First-principles data

compound, symmetry, system, theory, remark, result
gaseous InHI, -, name: hydridoiodoindium, binary-encounter-Bethe (BEB) theory on G0W0 levels//ωB97X-D3(BJ), not checked against measurements, electron energy at the peak of the ionization cross section 56 eV
PtAl2, Fm-3m, "Br trapped at a vacancy of Al, Br next to 4 Pt and 6 Al, including the vacancy's formation, Br taken from Br2 gas, removed Al referred to the pure element", PBEsol on rescaled r2SCAN geometries, not checked against measurements, solution energy (without zero-point energy) 2.16 eV; solution energy (with zero-point energy from r2SCAN) 2.17 eV
monoclinic HfO2, -, "vacancy–Nb complex (VO–NbHf), charge +2, spin 1/2, on the O site with 3 Hf at a mean 2.08 Å, about C1 symmetry, nucleus: O with 1 Nb at 2.07 Å and 3 Hf at 2.17 to 2.36 Å, 2.07 Å from the atom with the most spin", hybrid DFT (HSE06), -, isotropic ¹⁷O hyperfine coupling a -3.82 MHz; axial ¹⁷O hyperfine coupling b (A∥ = a + 2b) -6.49 MHz; quadrupole coupling eQVzz/h of ¹⁷O -1.55 MHz; field-gradient asymmetry η 0.53; net spin on the atom (in its Voronoi cell) 0.068 electrons; net p spin on the atom (in its PAW sphere) 0.019 electrons
beta-Ga2O3, C2/m, "Fe–Be complex (FeGa–BeGa), lowest formation energy configuration for each q", hybrid DFT (HSE06), not checked against measurements, transition level above valence band (+1/0) 0.83 eV; pressure coefficient of the transition level's height above the valence band (+1/0) 15 meV/GPa; pressure coefficient of the transition level's depth below the conduction band (+1/0) 32 meV/GPa
H2O(ads) → OH(ads) + H(ads) on Mo(110) at a C6H6 precoverage of 1.7 nm⁻², -, supercell area of 1.75 nm², RPBE//rev-vdW-DF2, -, activation barrier from the adsorbed reactant 0.59 eV; reverse activation barrier from the separately adsorbed products 1.63 eV
the reaction HF* → F* + H* on Si-terminated Mo3Si(110) precovered with 8.9 F per nm², -, 1.35 nm² cell, r2SCAN+rVV10//rev-vdW-DF2, the same calculation in rev-vdW-DF2 missed its lab check on clean surfaces' barriers; the surface itself rearranges, activation barrier from the adsorbed reactant 0.92 eV; reverse activation barrier from the separately adsorbed products 1.40 eV
gas-phase Ir(acac)(cod) + SiH2Cl2 oxidative addition yielding Ir(SiH2Cl)(acac)(cod)Cl, -, "acac: acetylacetonate, cod: 1,5-cyclooctadiene", ωB97M-V//ωB97X-D3(BJ), this method missed its lab check on activation energies, "activation enthalpy at 298 K (from separated reactants, singlet path) 34.7 kJ/mol"
amorphous SiO2 on amorphous InGaZnO4 (model 2), -, Si atom (bonded to 3 O at 1.59 Å and 1 H at 1.64 Å; bonded to the added H; 5.7 Å into the amorphous SiO2 from the interface) at an O vacancy with added H (charge +1; 5.7 Å into the amorphous SiO2 from the interface) in a stack, HSE06 ΔSCF, atoms' shifts narrowly missed their lab check; one small model of the interface; the frozen core made Si's shifts 12% too large in test molecules, core-level Si 2p binding-energy shift (relative to the mean line inside the amorphous SiO2 without the defect) 1.83 eV
amorphous Ga-Zn oxide (Ga:Zn = 1:1), -, "O atom (bonded to 1 Ga and 2 Zn; 3.13 Å from the defect) at an O vacancy holding one H (charge +1; as H on metal; the missing O was bonded to 1 Ga and 3 Zn; nearest metals Zn at 2.0 Å, Zn at 2.0 Å, Ga at 2.1 Å, Zn at 2.1 Å and Ga at 3.2 Å)", LAK on r2SCAN geometries, such values missed their lab check; a learned potential made the glass, quadrupole coupling C_Q of ¹⁷O 4.22 MHz
GB diffusion of Ru in the Σ5 (210)[001] symmetric tilt GB of fcc Rh, -, -, DFT (r2SCAN), this method missed its lab check; not relaxed in its magnetic state, "activation energy in the easiest direction minus the bulk's -1.76 eV; activation energy in the easiest direction minus the bulk's, plus the segregation energy -1.82 eV"
Cu on one N site 2.4 Å below the N-terminated ε-TaN(10-11) surface, -, -, rev-vdW-DF2, this method missed its lab check on pure metals, "substitution energy (Cu taken from solid Cu, N returned to gaseous NH3 minus 3/2 H2) 5.83 eV; segregation energy (from the like site 4.8 Å deep, negative if this site is favored) -0.85 eV"
reaction Pt(CH3)3(Cp)* → Pt(CH2)(CH3)2(Cp)* + H* on Si-terminated PtSi(011) (axes b < a < c) precovered with 15.8 Si per nm², -, supercell area of 1.58 nm², r2SCAN+rVV10//rev-vdW-DF2, the same calculation in rev-vdW-DF2 missed its lab check on clean surfaces' barriers; the search may have missed a lower arrangement of the layer; it binds differently on the clean surface, "energy of the transition state less that on the clean surface, both relative to the gas 1.18 eV"
4H-SiC, P63mc, "Al on Si's site next to interstitial F, 4H polytype, charge -1, spin 1/2, on the hexagonal site of Si, about C1 symmetry, nucleus: F with 1 Al at 1.77 Å and 1 Si at 1.83 Å, part of the defect, 2.21 Å from the atom with the most spin", r2SCAN on HSE06 geometries, this charge is never the stable one, net spin on the atom (in its Voronoi cell) 0.064 electrons
amorphous In-Ga-Zn-O (In:Ga:Zn = 2:1:3), -, "In atom (bonded to 6 O at 2.12 to 2.29 Å), pristine, quenched model 4", LAK on r2SCAN geometries, "such values missed their lab check, which had only other elements; a learned potential made the glass", quadrupole coupling C_Q of ¹¹⁵In -142 MHz
wurtzite AlN, P63mc, "H–B complex (H_i–B_Al), charge 0, spin 1/2, about Cs symmetry, nucleus: B with 3 N at 1.60 Å and 2 Al at 2.45 to 2.46 Å, part of the defect and with the most spin", hybrid DFT (HSE06), this charge is never the stable one; in a test radical the isotropic part was over 25% off the all-electron value, isotropic ¹¹B hyperfine coupling a 122 MHz; axial ¹¹B hyperfine coupling b (A∥ = a + 2b) 35.9 MHz
"Ir_Si in tetragonal MoSi2(110) (Mo/Si termination, site depth 4.5 Å)", -, -, rev-vdW-DF2, this method missed its lab check on pure metals, "substitution energy (Ir taken from solid Ir, Si returned to solid Si) 2.79 eV"
Ni2Al3, P-3m1, "N trapped at a vacancy of Al, the lowest of the inequivalent Al sites, N next to 4 Al, one Ni atom moved from its own site to a site of Al, including the vacancy's formation, N taken from NH3 with release of H2, removed Al referred to the pure element", PBEsol on rescaled r2SCAN geometries, not checked against measurements, solution energy (without zero-point energy) 3.91 eV; solution energy (with zero-point energy from r2SCAN) 3.50 eV
an As vacancy with added H near the interface of Al2O3 on cation-terminated In0.5Ga0.5As(001), -, "2.0 Å into the In0.5Ga0.5As from interface 1, the upper cation-terminated (001) face of In0.5Ga0.5As against Al2O3", DFT (r2SCAN), one site in one model; includes a wider rearrangement of the stack; not checked against measurements, binding energy (positive if bound) relative to a free H atom (charge 0 before and after) 2.64 eV; binding energy (positive if bound) relative to a free H atom (Fermi level at the VBM of In0.5Ga0.5As) 2.21 eV; binding energy (positive if bound) relative to a free H atom (Fermi level at mid-gap of In0.5Ga0.5As) 2.31 eV; binding energy (positive if bound) relative to a free H atom (Fermi level at the CBM of In0.5Ga0.5As) 2.40 eV
ligand-exchange pathway from GaH2F + SiH4 to GaH3 + SiH3F in the gas phase, -, -, ωB97X-D3(BJ), -, Ga-H distance (new bond in the first product) 1.57 Å; Ga-H Mayer bond order (new bond in the first product) 0.96; Hirshfeld charge on the Ga in the first product 0.40 e; Si-F distance (new bond in the second product) 1.61 Å; Si-F Mayer bond order (new bond in the second product) 1.06; Hirshfeld charge on the Si in the second product 0.43 e
bixbyite In2O3(111) with a bridging hydroxyl coverage of 3.4 OH/nm², -, "reaction OH* + MeOH → OMe* + H2O (surface group's replacement), 1.78 nm² supercell", transition-state theory on r2SCAN+rVV10, not checked against measurements; the barrier may be largely the molecule's release from another site; the products lie above the transition state, "log10 of the rate constant of crossing the barrier in s⁻¹ (from the adsorbed state, 100 °C) 6.3; log10 of the rate constant of crossing the barrier in s⁻¹ (from the adsorbed state, 200 °C) 7.6; log10 of the rate constant of crossing the barrier in s⁻¹ (from the adsorbed state, 300 °C) 8.5; log10 of the rate constant of crossing the barrier in s⁻¹ (from the adsorbed state, 400 °C) 9.2"
sublimation 1/2 La2(C2H12B2N)6(s) → LaB6C6H36N3(g) (C2H12B2N has SMILES [BH3-][N+]([BH3-])(C)C), -, "molecular crystal, space group Pna21, 4 formula units per primitive cell, hypothetical packing copied from the Y analogue", rev-vdW-DF2, this method missed its lab check on differences between like compounds; this functional's sublimation energies depend on the pseudopotentials, static sublimation energy (no vibrations) 131.0 kJ/mol; sublimation enthalpy at 298 K (estimated as the static energy minus 2RT) 126.0 kJ/mol
"O-capped TiN(111), 1 ML O at next-layer N sites, H on one O in three", -, "band of the O-H stretch of hydrogen-bonded OH bonded to three Ti (the higher in wavenumber of 2 such; one mode per cell) at the reacting site after the step O-H* + MoO2Cl2 → O-MoO2Cl* + HCl, 0.9 nm² surface cell", r2SCAN+rVV10, such values missed their lab check in r2SCAN+rVV10; an idealized termination; the product may have lower forms, harmonic wavenumber 3486 cm-1; harmonic wavenumber with D in place of H 2539 cm-1
adsorbed SiH3SiH2 on Me-amd-precovered (2.5 nm⁻²) Ir(111), -, "1.61 nm² cell, Me-amd: N,N'-dimethylacetamidinate", RPBE//rev-vdW-DF2, the same calculation in rev-vdW-DF2 missed its lab check on clean surfaces; a bond is so stretched that an adsorbate may be little more than its pieces, formation energy (against SiH4(g) and H2(g)) -0.77 eV
amorphous In-Ga-Zn-O (In:Ga:Zn = 2:3:1), -, "O atom (bonded to 2 In and 2 Ga at 1.87 to 2.59 Å), pristine, quenched model 3", r2SCAN with semicore states, such values missed their lab check; a learned potential made the glass, quadrupole coupling C_Q of ¹⁷O 3.87 MHz